Simulation summary

underdense amorphous InGaZnO4 of density 5.24 g/cm³, O atom (bonded to 3 In and 1 Zn at 2.01 to 2.23 Å), no defects, quench #4 | LAK on r²SCAN geometries (remark: such values missed their lab check; a learned potential made the glass) | ¹⁷O NMR quadrupolar coupling parameter C_Q: 2.75 MHz